{"compound": "Rh on Ge(100)", "method": "r2SCAN", "energy per unit interface area [J m⁻²]": -1.29}
{"compound": "bilayer with Sb2Te2Se on top of PbI2", "method": "r2SCAN+rVV10 with HSE06 band edges", "conduction band lineup (top layer measured from the bottom layer) [eV]": -0.175}
{"compound": "P63/mmc Cd(0001) on P42/mnm SnO2(100)", "method": "r2SCAN+rVV10", "minimum interfacial distance [angstrom]": 2.26, "interface dipole [eV]": -2.14}
{"compound": "Ag(100) on a SrAl4O7(100) substrate", "method": "r2SCAN+rVV10", "remark": "this method failed a lab check: work of separation", "ideal work of separation (W_sep) [J m⁻²]": 0.605}
{"compound": "Si(100) on a NaBr(100) substrate", "method": "r2SCAN+rVV10", "ideal work of separation (W_sep) [J m⁻²]": 0.359, "minimum interfacial distance [angstrom]": 2.50, "interface dipole [eV]": 1.34}
{"compound": "Ca2LaAu3", "space_group": "Cmmm, no. 65", "method": "r2SCAN", "bulk modulus [GPa]": 61}
{"compound": "CaAl4O7(110)/Ge(111) stack", "method": "r2SCAN+rVV10 with HSE06 band edges", "valence band lineup (film measured from the substrate) [eV]": -4.27, "conduction band lineup (film measured from the substrate) [eV]": 0.934}
{"compound": "Ca-terminated CaSnO3(010) covered by Ni(001)", "method": "r2SCAN+rVV10", "remark": "this method failed a lab check: a work of adhesion's change between two substrates", "separation work [J m⁻²]": 1.37, "effective work of adhesion min(W_sep, 2γ_metal) [J m⁻²]": 1.37, "Young's contact angle [deg]": 122}